Computed values

| Formula | System | Theory | Remark | Result |
|---|---|---|---|---|
| wurtzite AlN with B on 20.8% of the cation sites | stress-free, one quasi-random Al38B10N48 cell, single domain | HSE06 | the same calculation in r2SCAN+rVV10 missed its lab check | d33 3.6 pm/V; d31 -1.5 pm/V; d15 -1.2 pm/V; piezoelectric strain coefficient d33,f of a laterally clamped film, along c 2.75 pm/V |
| Ta,N-codoped polar orthorhombic HfO₂ (Pca2₁) with Ta on 3.12% of cation sites and N on 1.56% of anion sites | zero stress, single Hf₃₁TaO₆₃N SQS, single domain, axis 1 ∥ long axis, axis 3 ∥ P (fluorite reference) | HSE06 | not checked against measurements | d33 -1.5 pm/V; d31 -4.3 pm/V; d32 -1.6 pm/V; d15 -3.7 pm/V; d24 5.7 pm/V; piezoelectric strain coefficient d33,f of a laterally clamped film, along c -3.05 pm/V |
| wurtzite GaN alloyed with Sr and Ti at 12.5% and 12.5% of the cation sites, respectively | zero stress, single Ga₃₆Sr₆Ti₆N₄₈ SQS, monodomain state | r2SCAN+rVV10 | this method missed its lab check | d33 4.6 pm/V; d31 -2.0 pm/V; d15 -4.3 pm/V; piezoelectric strain coefficient d33,f of a laterally clamped film, along c 3.15 pm/V |
| polar orthorhombic (Pca21) HfO2 with Pr on 6.25% of the cation sites and compensating vacancies on 1.56% of the O sites | stress-free, one quasi-random Hf30Pr2O63 cell, single domain, axis 1 the long one and 3 along the polarization as counted from fluorite | r2SCAN | not checked against measurements | d33 -1.9 pm/V; d31 -3.9 pm/V; d32 -2.0 pm/V; d15 -4.5 pm/V; d24 6.3 pm/V; piezoelectric strain coefficient d33,f of a laterally clamped film, along c -3.69 pm/V |
| Y,F-codoped polar orthorhombic ZrO₂ (Pca2₁) with Y on 3.12% of cation sites and F on 1.56% of anion sites | zero stress, single Zr₃₁YO₆₃F SQS, single domain, axis 1 ∥ long axis, axis 3 ∥ P (fluorite reference) | HSE06 | not checked against measurements | d33 -1.6 pm/V; d31 -4.2 pm/V; d32 -2.5 pm/V; d15 -4.0 pm/V; d24 7.2 pm/V; piezoelectric strain coefficient d33,f of a laterally clamped film, along c -3.46 pm/V |
| wurtzite Zn0.67Mg0.33O with Y on 4.17% of the cation sites and compensating vacancies on 2.08% of the cation sites | stress-free, one quasi-random Zn29Mg16Y2O48 cell, single domain | r2SCAN+rVV10 | this method missed its lab check | d33 21.4 pm/V; d31 -8.8 pm/V; d15 -9.5 pm/V; piezoelectric strain coefficient d33,f of a laterally clamped film, along c 10.36 pm/V |
| hexagonal wurtzite Zn₀.₆₇Mg₀.₃₃O with 4.17% oxygen deficiency in the form of uncompensated vacancies | zero stress, single Zn₃₂Mg₁₆O₄₆ SQS, monodomain state | r2SCAN+rVV10 | this method missed its lab check | d33 15.6 pm/V; d31 -6.8 pm/V; d15 -9.1 pm/V; piezoelectric strain coefficient d33,f of a laterally clamped film, along c 8.02 pm/V |
| wurtzite GaN with Zn on 16.7% of the cation sites and Nb on 8.33% of the cation sites | stress-free, one quasi-random Ga36Zn8Nb4N48 cell, single domain | HSE06 | the same calculation in r2SCAN+rVV10 missed its lab check | d33 3.4 pm/V; d31 -1.5 pm/V; d15 -2.6 pm/V; piezoelectric strain coefficient d33,f of a laterally clamped film, along c 2.53 pm/V |